First-principles data

Task: estimate the PBEsol+D3 result for In$_2$PAs (space group Ama2, No. 40) (remark: doubtful: it includes the strain energy of another functional's geometry).
Answer: relative energy E$_{rel}$ (reference: I$\bar{4}$2d ordering) 2.382 meV per atom

Task: estimate the HSEsol result for copper thiogallate (CuGaS$_2$) (space group Pmm2, No. 25) (remark: doubtful: it includes the strain energy of another functional's geometry).
Answer: relative energy E$_{rel}$ (reference: I$\bar{4}$2d ordering) 11.62 meV per atom

Q: What does TPSS give for silver indium disulfide (AgInS$_2$) (space group Pmn2$_1$, No. 31) (remark: doubtful: it includes the strain energy of another functional's geometry)?
A: The relative energy E$_{rel}$ (reference: I$\bar{4}$2d ordering) is 74.14 meV per atom.

Q: What does PET-MAD-S 1.6 (machine-learned potential) give for zinc silicon diphosphide (ZnSiP$_2$) (space group Pmm2, No. 25)?
A: The relative energy E$_{rel}$ (reference: I$\bar{4}$2d ordering) is 41.06 meV per atom.

Task: estimate the optB86b-vdW result for LiGaSe2 (space group Cm) (remark: doubtful: it includes the strain energy of another functional's geometry).
Answer: relative energy E$_{rel}$ (reference: I$\bar{4}$2d ordering) 102.0 meV per atom

Task: estimate the PBE+D3(BJ)+U result for copper indium selenide (CuInSe$_2$) (space group Pmm2, No. 25) (remark: doubtful: it includes the strain energy of another functional's geometry).
Answer: relative energy E$_{rel}$ (reference: I$\bar{4}$2d ordering) 1.481 meV per atom